ZnKP, slab model of the (11-20) surface, thickness: approx. 10 Å, indexing: ordered cell / DFT (PBEsol) / lattice constant a 5.070 Å / cell parameter along the b axis 6.983 Å / average nearest-neighbor distance 2.558 Å / vertical height h between the lowest and highest atoms 8.833 Å
tetragonal Mn3Si (#123), silicon-site bismuth, 1 out of 8 / DFT (PBEsol) (remark: doubtful) / lattice constant a 3.978 Å / lattice constant c 2.822 Å / mean dopant–neighbour distance over the 8 closest atoms 2.546 Å / atomic volume change ΔΩ/Ω_0 4.805 %
Ga7AlTe3Se5 (P3m1), Cl substituting for Se (site 2 of 5), 1 in 15 / r2SCAN+D3(BJ) / lattice constant a 3.884 Å / lattice constant c 32.75 Å / mean dopant–neighbour distance over the 3 closest atoms 2.560 Å / atomic volume change ΔΩ/Ω_0 -0.034 %
rhombohedral SnS2 (#166), tin-site chromium (site 1 of 2), 1 out of 12 / r2SCAN+rVV10 / lattice constant a 3.660 Å / lattice constant c 52.45 Å / mean dopant–neighbour distance over the 6 closest atoms 2.434 Å / atomic volume change ΔΩ/Ω_0 -2.418 %
Ca2IrGaO6 (C2/m) / DFT (r2SCAN) / lattice constant a 9.358 Å / cell parameter along the b axis 5.406 Å / lattice constant c 5.462 Å
tetragonal Sn2TiO6 (#136), oxygen-site chlorine (site 2 of 2), 1 out of 24 / DFT (r2SCAN) / lattice constant a 4.752 Å / lattice constant c 9.508 Å / mean dopant–neighbour distance over the 3 closest atoms 2.399 Å / atomic volume change ΔΩ/Ω_0 3.367 %
monoclinic Zn3Cd4MgS8 (#6), cadmium-site mercury (site 3 of 4), 1 out of 8 / DFT (r2SCAN) / lattice constant a 5.649 Å / cell parameter along the b axis 3.986 Å / lattice constant c 16.17 Å / mean dopant–neighbour distance over the 4 closest atoms 2.548 Å / atomic volume change ΔΩ/Ω_0 0.143 %
hexagonal Ti3Zr3Ge2P (#189), titanium-site tungsten, 1 out of 9 / DFT (r2SCAN) / lattice constant a 6.971 Å / lattice constant c 3.731 Å / mean dopant–neighbour distance over the 12 closest atoms 2.888 Å / atomic volume change ΔΩ/Ω_0 -0.462 %
monoclinic W3TaS5Se3 (#6), tungsten-site molybdenum (next to 2 S and 4 Se), 1 out of 6 / r2SCAN+D3(BJ) / lattice constant a 5.641 Å / cell parameter along the b axis 3.259 Å / lattice constant c 12.58 Å / mean dopant–neighbour distance over the 6 closest atoms 2.486 Å / atomic volume change ΔΩ/Ω_0 -0.102 %
orthorhombic Al6Fe (#63), iron-site tin, with 25% tin / DFT (r2SCAN) / lattice constant a 7.593 Å / cell parameter along the b axis 6.565 Å / lattice constant c 8.804 Å / mean dopant–neighbour distance over the 10 closest atoms 2.842 Å / atomic volume change ΔΩ/Ω_0 6.908 %
tetragonal CoIrSr2Si2 (#115), iridium-site ruthenium, 1 out of 4 / DFT (r2SCAN) / lattice constant a 4.016 Å / lattice constant c 8.908 Å / mean dopant–neighbour distance over the 4 closest atoms 2.307 Å / atomic volume change ΔΩ/Ω_0 0.259 %
monoclinic GaIn3As2Sb2 (#5) / DFT (r2SCAN) / lattice constant a 13.82 Å / cell parameter along the b axis 6.237 Å / lattice constant c 6.231 Å